We ran DFT (PBEsol) on Pb5C3Ge2 (space group P3m1) (external pressure of 0.5 GPa) and found that its electronic density of states near the Fermi level (within about 0.2 eV) is 0.274 states/eV per atom. When D023 HfAl3 (space group I4/mmm) (under biaxial strain of +2.25% in the (100) plane) is calculated with r2SCAN meta-GGA, the electronic density of states near the Fermi level (within about 0.2 eV) is 0.265 states/eV per atom and the mean biaxial stress (tension positive) is 5.130 GPa. We ran DFT (PBEsol) on TaCoW2 (space group F-43m) (+2% biaxial strain in the (001) plane) (remark: not the ground state) and found that its electronic density of states near the Fermi level (within about 0.2 eV) is 0.784 states/eV per atom, its avg. Fermi velocity v_F is 2.723 10⁵ m/s, its spin polarisation near the Fermi level is 2.14 %, its max. atomic spin moment m_s is 1.243 μB, its E_strain is 12.02 meV atom⁻¹ and its mean biaxial stress (tension positive) is 6.698 GPa. When Au2Ag3In3 (space group Pmm2) (uniaxial strain ∥ [100]: -3%) is calculated with DFT (PBEsol), the electronic density of states near the Fermi level (within about 0.2 eV) is 0.278 states/eV per atom and the uniaxial stress σ (positive in tension) is -1.536 GPa.